With MACE-MPA-0 (machine-learned potential), we obtain for Ti4B2PSe (P-6m2) an E_form of -0.85 eV/atom.
With SevenNet-0 (machine-learned potential), we obtain for Mg2ZrO4 (Imma) an E_form of -2.96 eV/atom.
With r2SCAN+SOC, we obtain for Ti2NbPt (Fm-3m) an E_form of -0.58 eV/atom.
With PBEsol, we obtain for Ti8Mo2CoNi (I4/mmm) an E_form of -0.16 eV/atom.
With PBEsol, we obtain for ordered InAs0.4Sb0.6 (Imm2) an E_form of -0.11 eV/atom.
With LAK, we obtain for MgAg2PbSe4 (I-42m) (remark: doubtful: it includes the strain energy of another functional's geometry) an E_form of -0.50 eV/atom.
With PBEsol, we obtain for Nd2Ni2GeSi (P-6m2) an E_form of -0.69 eV/atom.
With WC, we obtain for Cs6AgAuO2 (P-6m2) (remark: doubtful: it includes the strain energy of another functional's geometry) an E_form of -0.66 eV/atom.